Computed values

Q: What does PBEsol+D3 give for a (100) slab of CsAlSe₂ [C2/c] (thickness t = 10.6 Å)?
A: The valence band maximum below the vacuum level is 4.49 eV.